DFT results

VCoSi on ZnTe(001) by DFT-r2SCAN => interface energy 1.96 J/m²
amorphous Be2Ga2O5 on 4H-SiC by DFT-r2SCAN (remark: a learned potential made the glass) => insulator density 3.870 g/cm³, insulator's optical permittivity 2.958
film of NiSi2(111) on hexagonal Si3N4(0001) by r2SCAN+rVV10 with HSE06 band edges (remark: this method failed a lab check: a barrier's change between two metals on one substrate) => electron barrier 3.10 eV, hole barrier 2.69 eV
V2H on GaN(000-1) by r2SCAN with HSE06 band edges (remark: this method failed its lab check) => electron barrier 0.84 eV, hole barrier 2.31 eV
Ta3B4 on ZnSe(110) by r2SCAN with HSE06 band edges (remark: this method failed its lab check) => electron barrier 1.01 eV, hole barrier 1.28 eV
hexagonal CdS(11-20) with a CsAu(110) overlayer by r2SCAN+rVV10 with HSE06 band edges => valence offset (film less substrate) 1.46 eV, conduction offset (film less substrate) 0.33 eV
Au(100)/CoAsS(010) by r2SCAN+rVV10 (remark: this method failed a lab check: work of separation) => work of separation 1.36 J/m²
Pbcn Mo2C(101) on Pnma BaH2(001) by r2SCAN+rVV10 => shortest distance across 1.82 Å, interface dipole 3.02 eV
AgAlS2(110) with a ZnSiAs2(110) overlayer, coincidence cell 2 by DFT-HSE06 (remark: this method missed its lab check) => valence offset (film less substrate) 1.12 eV, conduction offset (film less substrate) -0.37 eV
La(001) on an YOF(0001) (rhombohedral oxyfluoride type) substrate by r2SCAN+rVV10 with HSE06 band edges => electron barrier 1.46 eV
substitutional Be on the Ga site at the Pt(311)/GaN(10-10) interface, 2.02×10¹⁴ per cm² by DFT-HSE06 (remark: an idealized interface; the same calculation in r2SCAN failed its lab check on Si and Ge) => shift of the electron barrier (doped less clean) 0.03 eV
ZrRh3 on BAs(001) by r2SCAN with HSE06 band edges (remark: this method failed its lab check) => electron barrier 1.40 eV, hole barrier 0.36 eV
BaPd(010)/InGaSb2(001) [zincblende (100)] by r2SCAN+rVV10 => shortest distance across 2.45 Å, interface dipole -2.22 eV
YZn(111)/Sb2Te(0001) by r2SCAN+rVV10 => work of separation 2.59 J/m², shortest distance across 2.61 Å, contact potential -1.88 eV
rock-salt NbN(100)/PtCoO2(11-20) by r2SCAN+rVV10 => work of separation 2.64 J/m², shortest distance across 1.98 Å, contact potential -1.82 eV
IrSi on N-terminated diamond(110) by r2SCAN with HSE06 band edges (remark: this method failed its lab check) => electron barrier 2.40 eV, hole barrier 2.90 eV
MgSiN2(010) with a hexagonal MoS2(0001) overlayer by r2SCAN+rVV10 with HSE06 band edges => valence offset (film less substrate) 0.79 eV, conduction offset (film less substrate) -3.35 eV
Pt(110)/AlAs(110) by r2SCAN+rVV10 (remark: this method failed a lab check: work of separation) => work of separation 3.13 J/m²
a-SnO2/4H-SiC by DFT-r2SCAN (remark: a learned potential made the glass) => insulator density 6.070 g/cm³, insulator's optical permittivity 4.115
WTe2 on PtSSe by r2SCAN+rVV10 with HSE06 band edges => electron barrier from the lower sheet into the upper 0.233 eV
crystalline Ru3Be on amorphous Al2O3 with 4.5 O/nm² between them by DFT-r2SCAN (remark: a learned potential made the glass; this method failed its lab check) => effective work function 5.196 eV
Pm-3m SmRh(110) on I41/amd HfSiO4(110) by r2SCAN+rVV10 => shortest distance across 2.25 Å, interface dipole -0.93 eV
film of Pd(111) on TeO3(0001) by r2SCAN+rVV10 with HSE06 band edges (remark: this method failed a lab check: a barrier's change between two metals on one substrate) => electron barrier -0.06 eV, hole barrier 3.21 eV
double-layer SnS2 by r2SCAN+rVV10 (remark: this method failed a lab check: work of separation) => work of separation 0.243 J/m²
TmTl(100)/Co2B(211) by r2SCAN+rVV10 => work of separation 4.41 J/m², shortest distance across 2.52 Å, contact potential -1.52 eV
LaLuO3(100)/Ca3WO6(10-1) by r2SCAN+rVV10 => work of separation 2.41 J/m², shortest distance across 1.99 Å, interface dipole -0.09 eV
Mg2Ge(111)/Mg4Ta2O9(0001) by r2SCAN+rVV10 => work of separation 1.16 J/m², shortest distance across 1.99 Å, interface dipole 1.71 eV
Ni3Si on AlN(0001) by r2SCAN with HSE06 band edges (remark: this method failed its lab check) => electron barrier 3.04 eV, hole barrier 2.57 eV
Nb(110)/Lu2O3(110) by r2SCAN+rVV10 => shortest distance across 2.05 Å, interface dipole 2.87 eV
P63/mmc NbSe2(0001) on P-4m2 InGaP2(100) [zincblende (110)] by r2SCAN+rVV10 (remark: this method failed a lab check: work of separation) => work of separation 0.46 J/m²
a-B0.5Ti0.5O1.07N0.46/4H-SiC by r2SCAN with hybrid band edges (remark: a learned potential made the glass) => hole barrier 1.052 eV
Pmmn Ag3Sn(100) on Fddd TiGe2(111) by r2SCAN+rVV10 => work of separation 1.33 J/m², shortest distance across 2.52 Å, contact potential 0.06 eV